PaCoTlS3 (Cmcm, #63)
functional: r2SCAN meta-GGA
heat of formation: -1.19 eV/atom

VZrBr6 (P-31m, #162)
functional: r2SCAN+U+rVV10 shifted to the HSE06 gap
computed absorption onset energy minus bandgap: 0.05 eV
direct optical absorption onset E_onset at 10 μm⁻¹: 2.65 eV
direct absorption coefficient at 589 nm: 0.00 per μm
ideal solar cell efficiency η (thickness L = 0.5 μm, direct absorption): 11.4 %

Ca2TeSe (R-3m, #166)
functional: r2SCAN+rVV10 shifted to the HSE06 gap
computed absorption onset energy minus bandgap: 0.98 eV
direct optical absorption onset E_onset at 10 μm⁻¹: 3.63 eV
direct absorption coefficient at 589 nm: 0.00 per μm
ideal solar cell efficiency η (thickness L = 0.5 μm, direct absorption): 1.5 %

BaPtAs2O8 (C2/m, #12)
functional: r2SCAN meta-GGA
Pugh's ratio B/G: 1.91
longitudinal sound velocity: 4.36 km/s
transverse wave speed cT: 2.42 km/s
average sound velocity: 2.70 km/s
Debye temperature (ΘD): 329 K
minimum lattice thermal conductivity κ_min: 0.86 W/(m K)

BaNiB2O5 (P1)
functional: r2SCAN+U
electron mass 9° off the [1−10] direction: 13 mₑ
electron effective mass in a direction tilted 21 degrees from the perpendicular to the ab plane: 43 mₑ

Al2Au2Y (P4/nmm, #129)
functional: r2SCAN meta-GGA
computed band gap in the presence of spin-orbit coupling: 0.00 eV

Fe3WP6O24 (R3, #146)
functional: r2SCAN+U
heat of formation: -2.08 eV/atom

Cu3Sm3Sb4 (I-43d, #220)
functional: r2SCAN meta-GGA
CBM effective mass: 0.26 mₑ